Calculated properties

Within r²SCAN, ruthenium incorporated on the copper sublattice in stannite Cu<sub>2</sub>ZnSnSe<sub>4</sub> (substituted fraction x = 1/8) is found to have a ΔE<sub>sub</sub> of 2.01 eV.
Antimony incorporated on the germanium sublattice (site 2 of 2) in trigonal ordered Sn<sub>0.25</sub>Ge<sub>0.125</sub>Si<sub>0.625</sub> [P3m1, no. 156] (substituted fraction x = 1/6) was studied in PBEsol, where its ΔE<sub>sub</sub> equals 0.66 eV.
Lithium incorporated on the copper sublattice (site 2 of 2) in tetragonal Zr<sub>2</sub>PdNiCu<sub>2</sub>In<sub>2</sub> [P-4m2, no. 115] (substituted fraction x = 1/8) was studied in r²SCAN, where its ΔE<sub>sub</sub> equals -0.31 eV.
O substituting for S (site 2 of 3) in LaS2 [Pnma] (1 in 32) was studied in r2SCAN+D3(BJ)-ATM, where its ΔE<sub>sub</sub> equals -0.62 eV.